Simulation summary

ordered Sc₀.₅In₀.₅N [R-3m, rhombohedral], (0001) in-plane biaxial strain of +1.5% by AM05 => lowest ω_opt(Γ) (< 0 if imaginary) 132.5 cm-1
HfTiO4 [I-4m2], +3% uniaxial strain along [001], other dimensions held by PBEsol => lowest ω_opt(Γ) (< 0 if imaginary) -123.4 cm-1, average electronic part of the relative permittivity 5.415, polarization-averaged long-wavelength refractive index 2.327, Δn (ne − no) -0.139; vs measured: HfTiO4 (orthorhombic, Pbcn): refractive index = 2.2 (film, at 550 nm, annealed, XPS Hf:Ti 0.38:0.62)
NbNiSi [F-43m, cubic] by PBE => lowest ω_opt(Γ) (< 0 if imaginary) 253.0 cm-1
3C-carborundum, +3% strain along [110], no Poisson relaxation by SevenNet-l3i5 (machine-learned potential) => lowest ω_opt(Γ) (< 0 if imaginary) 650.1 cm-1